Calculated properties

compound & symmetry & system & functional & remark & γ_surf [J/m²] \\
\hline
CaHfIr & P4/nmm & (100) face, slab thickness = 6.7 Å & vdW-DF-C09 & doubtful: it includes the strain energy of another functional's geometry & 1.68 \\